DD-r2SCANH run on KSc(C2O4)2·2H2O (P6222) finished: excess of the least direct gap over the band gap by DD-r2SCANH = 0.02 eV
DD-r2SCANH with spin-orbit coupling run on BaPb2F6 (I4/mmm) finished: excess of the least direct gap over the band gap by DD-r2SCANH = 0.70 eV
DD-r2SCANH with spin-orbit coupling run on Sr2TeS (R-3m) finished: excess of the least direct gap over the band gap by DD-r2SCANH = 0.89 eV
DD-r2SCANH with spin-orbit coupling run on t-lanthanum orthoniobate finished: excess of the least direct gap over the band gap by DD-r2SCANH = 0.09 eV
DD-r2SCANH with spin-orbit coupling run on lanthanum polyphosphate (C2221) finished: excess of the least direct gap over the band gap by DD-r2SCANH = 0.00 eV
DD-r2SCANH with spin-orbit coupling run on Cs2KScF6 (Fm-3m) finished: excess of the least direct gap over the band gap by DD-r2SCANH = 0.01 eV
DD-r2SCANH with spin-orbit coupling run on Rb2AgAuC4 (I4/mmm) finished: excess of the least direct gap over the band gap by DD-r2SCANH = 0.15 eV
DD-r2SCANH with spin-orbit coupling run on molybdic oxide (Ima2) finished: excess of the least direct gap over the band gap by DD-r2SCANH = 0.00 eV
DD-r2SCANH with spin-orbit coupling run on Cs4RbAu5 (P4/m) finished: excess of the least direct gap over the band gap by DD-r2SCANH = 0.33 eV
DD-r2SCANH run on silicon nitride imide (Cmc21) finished: excess of the least direct gap over the band gap by DD-r2SCANH = 0.20 eV
DD-r2SCANH run on aluminium metaphosphate (R-3) finished: excess of the least direct gap over the band gap by DD-r2SCANH = 0.00 eV
DD-r2SCANH with spin-orbit coupling run on silver orthosilicate (P42/n) finished: excess of the least direct gap over the band gap by DD-r2SCANH = 0.50 eV
DD-r2SCANH with spin-orbit coupling run on LiAuF2 (R-3m) finished: excess of the least direct gap over the band gap by DD-r2SCANH = 1.23 eV
DD-r2SCANH with spin-orbit coupling run on tin(II) selenide (Cmc21) finished: excess of the least direct gap over the band gap by DD-r2SCANH = 0.18 eV
DD-r2SCANH with spin-orbit coupling run on barium zinc diphosphate (C2) finished: excess of the least direct gap over the band gap by DD-r2SCANH = 0.46 eV
DD-r2SCANH with spin-orbit coupling run on 3R delafossite YCuO2 finished: excess of the least direct gap over the band gap by DD-r2SCANH = 0.09 eV
DD-r2SCANH run on calcium dichloride (P42/nmc) finished: excess of the least direct gap over the band gap by DD-r2SCANH = 0.00 eV
DD-r2SCANH with spin-orbit coupling run on Rb3AuSn2O3 (P-3m1) finished: excess of the least direct gap over the band gap by DD-r2SCANH = 0.09 eV
DD-r2SCANH with spin-orbit coupling run on CsKCa2F6 (Imm2) finished: excess of the least direct gap over the band gap by DD-r2SCANH = 0.00 eV
DD-r2SCANH with spin-orbit coupling run on KBiP2O7 (Cmcm) finished: excess of the least direct gap over the band gap by DD-r2SCANH = 0.25 eV
DD-r2SCANH run on ScAl(BO3)2 (R-3) finished: excess of the least direct gap over the band gap by DD-r2SCANH = 0.32 eV
DD-r2SCANH with spin-orbit coupling run on CsMgAuS2 (Cmme) finished: excess of the least direct gap over the band gap by DD-r2SCANH = 0.00 eV
DD-r2SCANH with spin-orbit coupling run on AgCuB2S4 (I-4) finished: excess of the least direct gap over the band gap by DD-r2SCANH = 0.11 eV
DD-r2SCANH with spin-orbit coupling run on strontium dioxide (I4/mmm) finished: excess of the least direct gap over the band gap by DD-r2SCANH = 0.00 eV